Simulation summary

[PET-OMAD-S+D3(BJ) (machine-learned potential)] monoclinic Ba1 Br2 H1 (Pm, no. 6): ΔEf = -1.9 eV per atom
[MGGAC] FeB-type titanium monosilicide (Pnma, no. 62): calculated Eg = 0.0 eV; vs observed: band gap 0 eV (metallic, no gap)
[HLE17] ScAl5N6 (P3m1), neutral Al vacancy (site 4 of 5), 48-atom cell: cell spin magnetic moment = 3 μ_B, highest spin moment of any atom = 0.620 μ_B
[DFT (r2SCAN)] tetragonal Ga1 Sb3 Zr2 (P-4m2, no. 115): a = 3.930 Å, unit-cell parameter c = 8.780 Å